* AlV3O9 in C2/c: DFT-r2SCAN electrons per atom (filled shells, Al 3p) 0.6, band centre from the valence band top (filled shells, Al 3p) -4.01 eV, electrons per atom (filled shells, V 3d) 2.9, band centre from the valence band top (filled shells, V 3d) -3.36 eV, electrons per atom (filled shells, O 2p) 4.8, band centre from the valence band top (filled shells, O 2p) -2.32 eV
* tetragonal manganese cobalt indium carbide (MnCo$_2$InC) in P4/mmm: DFT-r2SCAN field gradient Vzz (C) -0.83 ×10²¹ V/m², field gradient's asymmetry (C) 0.28
* hexagonal KCo(HCO$_2$)$_3$ in P6$_3$22: r2SCAN+U Neel temperature 14 K, mean field temperature 20 K, Curie Weiss temperature -20 K, magnon bandwidth 3.4 meV, fastest magnon speed 2.2 km/s, slowest magnon speed 1.5 km/s
* cubic potassium zirconium osmium oxide (K$_2$ZrOsO$_6$) in Fm$\bar{3}$m: DFT-r2SCAN theoretical band gap 0.0 eV
* tetragonal La-Au-Ga-Al compound La$_2$AuGaAl$_6$ in P4mm: DFT-r2SCAN mean Bader basin volume (La) 23.2 Å³, mean Bader basin volume (Au) 34.9 Å³, mean Bader basin volume (Ga) 28.7 Å³, mean Bader basin volume (Al) 16.3 Å³
* YSc2IO8 in Cmmm: DFT-r2SCAN volume 13 Å³/atom
* C16H15N3O2S in P-1: r2SCAN+rVV10 shifted to the HSE06 gap theoretical onset above band gap 0.00 eV, onset of direct absorption at 10 per μm 2.89 eV, direct absorption at 589 nm 0.00 per μm, efficiency of an ideal solar cell 0.5 μm thick by direct absorption 6.2 %
* La2LiS6U in P21/c: DFT-r2SCAN electron mass (at 11° from [10−1]) 4.4 m_e, electron mass (at 23° from [101]) 13 m_e, electron mass (along b) 16 m_e